{"formula": "third transition state in the aqueous cleavage of the Si-O bond of Si(OH)3-OHf(OH)3 (a cluster model of a silicate of Hf) by H3PO4", "case": "3 further explicit waters, etchant at 1 mol/L, associative path; at this point: H transfer", "xc": "B3LYP-D4/C-PCM", "silicon–oxygen separation along the bond to the leaving group [Å]": 1.708, "modulus of the imaginary frequency ω_i [1/cm]": 604}
{"formula": "first intermediate in the aqueous cleavage of the Si-O bond of SiF3-OHf(OH)3 (a cluster model of a silicate of Hf) by OH⁻", "case": "3 further explicit waters, etchant at 1 mol/L, associative path; at this point: adduct", "xc": "B3LYP-D4/C-PCM", "silicon–oxygen separation along the bond to the leaving group [Å]": 1.621}